DFT results

formula, space group, method, energy of formation [eV/atom]
hexagonal Y₂CaNaF₉, "P6₃, hexagonal", r²SCAN0, -4.3
triclinic CdBiNa₃O₅, "P1̄, triclinic", DFT (r2SCAN), -1.5